Calculated properties

In$_{6}$Al$_{5}$GaP$_{10}$As$_{2}$ (P1, No. 1) was studied in WC (remark: doubtful: it includes the strain energy of another functional's geometry), where its In$_{3}$Ga$_{3}$P$_{5}$As–In$_{3}$Al$_{3}$P$_{5}$As mixing energy (Cm endmembers as reference) equals 0.588 meV per atom.

Within WC, In$_{3}$Al$_{2}$GaP$_{5}$As (P1, No. 1) (remark: doubtful: it includes the strain energy of another functional's geometry) is found to have an In$_{3}$Ga$_{3}$P$_{5}$As–In$_{3}$Al$_{3}$P$_{5}$As mixing energy (Cm endmembers as reference) of 0.969 meV per atom.